DFT results

TiV2C3 (Immm), spin-orbit: if heavy / DFT (r2SCAN) / electron-phonon-coupling-weighted log-average phonon energy 30.9 meV / r2SCAN London penetration depth λ_L in the clean limit, including any SOC correction 50 nm / ξ_clean (r²SCAN, incl. spin-orbit coupling correction, if any) 42 nm / r2SCAN pairing gap variation over the Fermi surface, with spin-orbit correction if any 71 % / λ_ep⟨(ħω)²⟩ in r²SCAN, including any correction for spin–orbit coupling 1262 meV²
yttrium scandium zirconium nitride YScZr2N4 (R-3m) / DFT-PBEsol / electron-phonon-coupling-weighted log-average phonon energy 40.2 meV / clean-limit London penetration depth 37 nm / coherence length ξ of the defect-free superconductor 734 nm / superconducting gap anisotropy on the Fermi surface 39 % / λ_ep⟨(ħω)²⟩ 929 meV²
Sc3SeS2 (Fddd) / DFT (r2SCAN) / electron-phonon-coupling-weighted log-average phonon energy 17.7 meV / intrinsic London penetration depth calculated with r²SCAN 83 nm / clean-limit coherence length (r2SCAN) 95 nm / spread of SC gap Δ(k) over the FS, r2SCAN 44 % / electron–phonon coupling constant times mean square phonon energy in r2SCAN 259 meV²
titanium vanadium silicide Ti3VSi4 (Pm) / DFT (r2SCAN) / electron-phonon-coupling-weighted log-average phonon energy 27.0 meV / electron–phonon coupling constant times mean square phonon energy in r2SCAN 323 meV²
tantalum molybdenum sulfide TaMo2S6 (P63/mcm) / DFT-PBEsol / electron-phonon-coupling-weighted log-average phonon energy 21.5 meV / clean-limit London penetration depth 96 nm / coherence length ξ of the defect-free superconductor 1073 nm / λ_ep⟨(ħω)²⟩ 285 meV²
lithium ruthenium silicide Li2RuSi3 (P63/mmc), spin-orbit: if heavy / DFT (r2SCAN) / electron-phonon-coupling-weighted log-average phonon energy 18.6 meV / r2SCAN London penetration depth λ_L in the clean limit, including any SOC correction 68 nm / ξ_clean (r²SCAN, incl. spin-orbit coupling correction, if any) 10 nm / r2SCAN pairing gap variation over the Fermi surface, with spin-orbit correction if any 36 % / λ_ep⟨(ħω)²⟩ in r²SCAN, including any correction for spin–orbit coupling 711 meV²
titanium tantalum sulfide Ti2TaS6 (P-31m) / DFT (r2SCAN) / electron-phonon-coupling-weighted log-average phonon energy 14.4 meV / intrinsic London penetration depth calculated with r²SCAN 87 nm / clean-limit coherence length (r2SCAN) 479 nm / electron–phonon coupling constant times mean square phonon energy in r2SCAN 236 meV²
Ti2Nb2V3Zn5 intermetallic (P-6m2) / DFT-PBEsol / electron-phonon-coupling-weighted log-average phonon energy 18.2 meV / clean-limit London penetration depth 99 nm / coherence length ξ of the defect-free superconductor 218 nm / λ_ep⟨(ħω)²⟩ 203 meV²
BaPb intermetallic (Cmcm) / DFT-PBEsol / electron-phonon-coupling-weighted log-average phonon energy 6.7 meV / λ_ep⟨(ħω)²⟩ 14 meV²
TiNb2 intermetallic (P-3m1), spin-orbit: if heavy / DFT (r2SCAN) / electron-phonon-coupling-weighted log-average phonon energy 14.7 meV / r2SCAN London penetration depth λ_L in the clean limit, including any SOC correction 59 nm / ξ_clean (r²SCAN, incl. spin-orbit coupling correction, if any) 9 nm / r2SCAN pairing gap variation over the Fermi surface, with spin-orbit correction if any 16 % / λ_ep⟨(ħω)²⟩ in r²SCAN, including any correction for spin–orbit coupling 421 meV²
titanium carbide TiC4 (R-3m) / DFT (r2SCAN) / electron-phonon-coupling-weighted log-average phonon energy 40.7 meV / intrinsic London penetration depth calculated with r²SCAN 62 nm / clean-limit coherence length (r2SCAN) 846 nm / electron–phonon coupling constant times mean square phonon energy in r2SCAN 1048 meV²
Li2Pd2H3 (Cmmm) / DFT-PBEsol / electron-phonon-coupling-weighted log-average phonon energy 45.1 meV / clean-limit London penetration depth 42 nm / coherence length ξ of the defect-free superconductor 535 nm / superconducting gap anisotropy on the Fermi surface 151 % / λ_ep⟨(ħω)²⟩ 2373 meV²
aluminum boride Al2B5 (C2/m), spin-orbit: if heavy / DFT (r2SCAN) / electron-phonon-coupling-weighted log-average phonon energy 57.0 meV / r2SCAN London penetration depth λ_L in the clean limit, including any SOC correction 34 nm / ξ_clean (r²SCAN, incl. spin-orbit coupling correction, if any) 978 nm / r2SCAN pairing gap variation over the Fermi surface, with spin-orbit correction if any 62 % / λ_ep⟨(ħω)²⟩ in r²SCAN, including any correction for spin–orbit coupling 2138 meV²
ScZrTc4 intermetallic (P-3m1), spin-orbit: if heavy / DFT (r2SCAN) / electron-phonon-coupling-weighted log-average phonon energy 13.9 meV / r2SCAN London penetration depth λ_L in the clean limit, including any SOC correction 76 nm / ξ_clean (r²SCAN, incl. spin-orbit coupling correction, if any) 13 nm / r2SCAN pairing gap variation over the Fermi surface, with spin-orbit correction if any 29 % / λ_ep⟨(ħω)²⟩ in r²SCAN, including any correction for spin–orbit coupling 344 meV²
ScZrMoTc3 (R3m), spin-orbit: if heavy / DFT (r2SCAN) / electron-phonon-coupling-weighted log-average phonon energy 15.3 meV / r2SCAN London penetration depth λ_L in the clean limit, including any SOC correction 57 nm / ξ_clean (r²SCAN, incl. spin-orbit coupling correction, if any) 35 nm / r2SCAN pairing gap variation over the Fermi surface, with spin-orbit correction if any 44 % / λ_ep⟨(ħω)²⟩ in r²SCAN, including any correction for spin–orbit coupling 294 meV²
niobium molybdenum selenide Nb2MoSe (P4/nmm) / DFT-PBEsol / electron-phonon-coupling-weighted log-average phonon energy 16.2 meV / clean-limit London penetration depth 77 nm / coherence length ξ of the defect-free superconductor 35 nm / superconducting gap anisotropy on the Fermi surface 83 % / λ_ep⟨(ħω)²⟩ 295 meV²
tetragonal Mo5Si3 (I4/mcm) / DFT-PBEsol / electron-phonon-coupling-weighted log-average phonon energy 22.0 meV / clean-limit London penetration depth 71 nm / coherence length ξ of the defect-free superconductor 188 nm / superconducting gap anisotropy on the Fermi surface 50 % / λ_ep⟨(ħω)²⟩ 307 meV²
zirconium dodecaboride (Fm-3m), spin-orbit: if heavy / DFT (r2SCAN) / electron-phonon-coupling-weighted log-average phonon energy 20.3 meV / r2SCAN London penetration depth λ_L in the clean limit, including any SOC correction 39 nm / ξ_clean (r²SCAN, incl. spin-orbit coupling correction, if any) 179 nm / r2SCAN pairing gap variation over the Fermi surface, with spin-orbit correction if any 11 % / λ_ep⟨(ħω)²⟩ in r²SCAN, including any correction for spin–orbit coupling 1259 meV²
TiAl4C4 (P-3m1), spin-orbit: if heavy / DFT (r2SCAN) / electron-phonon-coupling-weighted log-average phonon energy 35.0 meV / λ_ep⟨(ħω)²⟩ in r²SCAN, including any correction for spin–orbit coupling 655 meV²
SnSbSe3 (R3m) / DFT-PBEsol / electron-phonon-coupling-weighted log-average phonon energy 8.3 meV / clean-limit London penetration depth 74 nm / coherence length ξ of the defect-free superconductor 50 nm / superconducting gap anisotropy on the Fermi surface 23 % / λ_ep⟨(ħω)²⟩ 114 meV²
RuB (P-6m2), spin-orbit: if heavy / DFT (r2SCAN) / electron-phonon-coupling-weighted log-average phonon energy 34.8 meV / λ_ep⟨(ħω)²⟩ in r²SCAN, including any correction for spin–orbit coupling 446 meV²
lithium zinc tin oxide LiZn2SnO4 (I-42m) / DFT-PBEsol / electron-phonon-coupling-weighted log-average phonon energy 20.0 meV / clean-limit London penetration depth 101 nm / coherence length ξ of the defect-free superconductor 28 nm / superconducting gap anisotropy on the Fermi surface 26 % / λ_ep⟨(ħω)²⟩ 495 meV²
titanium vanadium carbide Ti4VC4 (C2/m), spin-orbit: if heavy / DFT (r2SCAN) / electron-phonon-coupling-weighted log-average phonon energy 41.1 meV / λ_ep⟨(ħω)²⟩ in r²SCAN, including any correction for spin–orbit coupling 614 meV²
nickel aluminum silicide NiAlSi (F-43m), spin-orbit: if heavy / DFT (r2SCAN) / electron-phonon-coupling-weighted log-average phonon energy 27.3 meV / r2SCAN London penetration depth λ_L in the clean limit, including any SOC correction 31 nm / ξ_clean (r²SCAN, incl. spin-orbit coupling correction, if any) 4089 nm / λ_ep⟨(ħω)²⟩ in r²SCAN, including any correction for spin–orbit coupling 385 meV²